A complex of Sc substituting for Hf and a Li interstitial in monoclinic HfO$_{2}$ (charge +1, spin 1/2, about C1 symmetry, nucleus: Hf with 7 O at 2.03 to 2.27 Å, 2.27 Å from the atom with the most spin) was studied in r²SCAN on HSE06 geometries (remark: the isotropic part lacks core polarization), where its ¹⁷⁷Hf Fermi contact hyperfine interaction equals -11.1 MHz and its dipolar ¹⁷⁷Hf hyperfine coupling constant T (A∥ = a$_{iso}$ + 2T) equals -0.32 MHz.